Compound & Symmetry & Theory & Result \\
\hline
CdCaO₂ & R-3m, #166 & r²SCAN+rVV10 & shear modulus 62 GPa; Young's modulus 162 GPa \\
Be₃Zn₄MgTe₈ & P-4, #81 & DFT-r2SCAN & shear modulus 28 GPa \\
Cu₃BaO₄ & Cmmm, #65 & r²SCAN+U & shear modulus 41 GPa; Young's modulus 107 GPa \\
SnInS₂ & R-3m, #166 & r²SCAN+rVV10 & shear modulus 22 GPa; Young's modulus 60 GPa \\
yttrium scandate & Ibca, #73 & DFT-r2SCAN & shear modulus 74 GPa; Young's modulus 192 GPa \\
Ag2AlBO4 & I-4 & DFT-r2SCAN & shear modulus 46 GPa; Young's modulus 127 GPa \\
Mn₅CoN₄ & P4/mmm, #123 & DFT-r2SCAN & shear modulus 96 GPa; Young's modulus 234 GPa \\
CaV4O11 & C2/m & DFT-r2SCAN & shear modulus 21 GPa; Young's modulus 51 GPa \\
Pt₂Ni₂Co & C2/m, #12 & r²SCAN+rVV10 & shear modulus 92 GPa; Young's modulus 245 GPa \\
AcLaSb₂ & R-3m, #166 & DFT-r2SCAN & shear modulus 32 GPa; Young's modulus 80 GPa \\
gadolinium orthoferrite & R3c, #161 & r²SCAN+U & shear modulus 74 GPa; Young's modulus 190 GPa \\
ordered Sn₀.₂Si₀.₈ & R-3m, #166 & DFT-r2SCAN & shear modulus 54 GPa; Young's modulus 133 GPa \\